Computed values

## thulium nickel arsenide (Tm2Ni12As7) (P-6)
r²SCAN results
incompressibility: 163 GPa

## vacancy-ordered double perovskite potassium hexachlorotitanate(IV) (Fm-3m)
r²SCAN+rVV10 results
mass density: 2.48 g/cm³
E_hull (compound itself excluded from the hull): -80 meV atom⁻¹
E_coh: 3.78 eV atom⁻¹
experimental value: density 2.4 g/cm³ (298 K)